Calculated properties

## amorphous La0.66Zr0.34O1.67
r²SCAN+rVV10 results
remark: a learned potential made the glass
electronic contribution to the dielectric constant: 4.40
total static dielectric constant: 25.8

## amorphous Se0.6Si0.19In0.14As0.07
r²SCAN+rVV10 results
remark: a learned potential made the glass
electronic contribution to the dielectric constant: 5.97
total static dielectric constant: 10.3